Simulation summary

Compound; Space group; System; Functional; Remark; Highest zone-center phonon frequency [cm⁻¹]
V2CSi; Pmn21; -; PBEsol; without LO-TO splitting; 760
AlInSc2N4; #12; -; PBEsol; without LO-TO splitting; 650
Rh3Ca2As; #166; (0001) plane strained biaxially by -0.5%; HSE06; without LO-TO splitting; 273
Zn3MgS2Se2; #160; -; r²SCAN; without LO-TO splitting; 381
AuO; I41/a; -; PBEsol; without LO-TO splitting; 629
In5N4P; #160; -2.25% [0001] uniaxial strain; PET-OMat-S (machine-learned potential); without LO-TO splitting; 544
Ba2AuAs; Fm-3m; -; MACE-MPA-0 (machine-learned potential); without LO-TO splitting; 98
spinel CdIn2O4; Fd-3m; -1% uniaxial strain along [001]; PBE0; without LO-TO splitting; 614